Computed values

formula & case & method & remark & indium-115 quadrupolar coupling C_Q [MHz] & electric field gradient asymmetry parameter \\
\hline
amorphous InGaZnO4 of low density (4.75 g/cm³) & In atom (with a share of the trapped electrons; neighbours O at 2.14, 2.16 and 2.19 Å; nearest metal Zn at 2.57 Å; 2.28 Å from the defect) at an O vacancy (charge 0; the missing O was bonded to 1 In, 1 Ga and 2 Zn; nearest metals Zn at 2.1 Å, Ga at 2.2 Å, In at 2.3 Å, Zn at 2.4 Å and Zn at 3.0 Å) & HSE06 on r2SCAN geometries & such values missed their lab check, which had only other elements; a learned potential made the glass & -342 & 0.71 \\